First-principles data

## cubic CrSc₂H₆ (No. 225)
r²SCAN results
splitting of the top two valence bands: 0.00 eV

## SrNiGaGe2 (I-4m2)
r²SCAN results
width of the hyperbolic region: 0.00 eV
average imaginary part of the interband relative permittivity (800–2500 nm): 29

## orthorhombic InZn₂Sr₃ (No. 65)
r²SCAN results
heat of formation: -0.29 eV per atom

## triclinic AlAuBr₃Cl (No. 1)
r2SCAN+rVV10 shifted to the HSE06 gap results
direct absorption edge (α = 1 μm⁻¹): 4.43 eV
calculated optical absorption onset relative to E_g: 0.92 eV
direct absorption edge (α = 10 μm⁻¹): 5.30 eV
589 nm absorption coefficient due to k-conserving transitions: 0.00 per μm
ideal solar conversion efficiency of a 0.5 micron thick PV cell without phonon-assisted absorption: 0.0 %